Simulation summary

Mn7AsP3 [P-6m2] / PET-OMat-S (machine-learned potential) / elastic constant C44 85.22 GPa / highest zone-centre vibration of the computed cell 442.5 cm⁻¹ / energy of mixing from Mn7P4 and Mn7As4 in the P-6m2 structure 48.31 meV/atom / Poisson's ratio (Hill average) 0.277 / longitudinal speed of sound in a polycrystal 5.972 km/s / transverse speed of sound in a polycrystal 3.319 km/s
IrPt2AgO6 [R3] / DFT (PBEsol) / elastic constant C44 12.72 GPa / Poisson's ratio (Hill average) 0.441 / longitudinal speed of sound in a polycrystal 4.208 km/s / transverse speed of sound in a polycrystal 1.367 km/s / elastic Debye temperature 204.3 K
intermetallic SrSc₄Zn₅ [No. 123] / PET-OMat-S (machine-learned potential) / elastic constant C44 46.16 GPa / Poisson's ratio (Hill average) 0.267 / longitudinal speed of sound in a polycrystal 4.668 km/s / transverse speed of sound in a polycrystal 2.633 km/s / elastic Debye temperature 318.3 K
intermetallic Nb₄W₃Mo₂ [No. 164] / SevenNet-l3i5 (machine-learned potential) / elastic constant C44 52.44 GPa / Poisson's ratio (Hill average) 0.398 / longitudinal speed of sound in a polycrystal 4.869 km/s / transverse speed of sound in a polycrystal 2.006 km/s / elastic Debye temperature 263.1 K
intermetallic Co₃NiAl₃ [No. 160] / PET-OMat-S (machine-learned potential) / elastic constant C44 70.00 GPa / Poisson's ratio (Hill average) 0.296 / longitudinal speed of sound in a polycrystal 6.104 km/s / transverse speed of sound in a polycrystal 3.284 km/s / elastic Debye temperature 471.7 K
intermetallic Nb₂FePtSn₂ [No. 122] / MACE-MPA-0 (machine-learned potential) / elastic constant C44 69.24 GPa / Poisson's ratio (Hill average) 0.334 / longitudinal speed of sound in a polycrystal 5.140 km/s / transverse speed of sound in a polycrystal 2.565 km/s / elastic Debye temperature 321.7 K
Nb₄InC₂P [No. 187] / SevenNet-0 (machine-learned potential) / elastic constant C44 50.76 GPa / Poisson's ratio (Hill average) 0.363 / longitudinal speed of sound in a polycrystal 5.686 km/s / transverse speed of sound in a polycrystal 2.639 km/s / elastic Debye temperature 359.0 K
cesium rubidium telluride (CsRbTe) [No. 129] / SevenNet-0 (machine-learned potential) / elastic constant C44 3.46 GPa / Poisson's ratio (Hill average) 0.310 / longitudinal speed of sound in a polycrystal 2.142 km/s / transverse speed of sound in a polycrystal 1.124 km/s / elastic Debye temperature 97.38 K
intermetallic Rh₂AgZn₃ [No. 123] / SevenNet-0 (machine-learned potential) / elastic constant C44 34.46 GPa / Poisson's ratio (Hill average) 0.400 / longitudinal speed of sound in a polycrystal 3.880 km/s / transverse speed of sound in a polycrystal 1.583 km/s / elastic Debye temperature 217.4 K
LaIr₂GeP [No. 129] / PET-OMat-S (machine-learned potential) / elastic constant C44 84.30 GPa / Poisson's ratio (Hill average) 0.322 / longitudinal speed of sound in a polycrystal 4.634 km/s / transverse speed of sound in a polycrystal 2.375 km/s / elastic Debye temperature 302.9 K
half-Heusler TiIrAs [F-43m] / DFT (PBEsol) / elastic constant C44 81.65 GPa / Poisson's ratio (Hill average) 0.341 / longitudinal speed of sound in a polycrystal 5.163 km/s / transverse speed of sound in a polycrystal 2.536 km/s / elastic Debye temperature 330.4 K
CaGa₂SiN₄ [No. 121] / PET-OMat-S (machine-learned potential) / elastic constant C44 117.5 GPa / Poisson's ratio (Hill average) 0.292 / longitudinal speed of sound in a polycrystal 7.140 km/s / transverse speed of sound in a polycrystal 3.871 km/s / elastic Debye temperature 560.6 K
Ti3MoCu2 [P4/mmm] / PET-OMat-S (machine-learned potential) / elastic constant C44 37.98 GPa / Poisson's ratio (Hill average) 0.368 / longitudinal speed of sound in a polycrystal 5.215 km/s / transverse speed of sound in a polycrystal 2.387 km/s / elastic Debye temperature 324.4 K
intermetallic Mg₈LaAg₄ [No. 139] / MACE-MPA-0 (machine-learned potential) / elastic constant C44 18.46 GPa / Poisson's ratio (Hill average) 0.293
CdHg4SSe4 [I-4m2] / DFT (PBEsol) / elastic constant C44 21.88 GPa / Poisson's ratio (Hill average) 0.374 / longitudinal speed of sound in a polycrystal 3.113 km/s / transverse speed of sound in a polycrystal 1.397 km/s / elastic Debye temperature 154.5 K
Hf₂SeTe₃ [No. 164] / MACE-MPA-0+D3(BJ) (machine-learned potential) / elastic constant C44 16.61 GPa / Poisson's ratio (Hill average) 0.176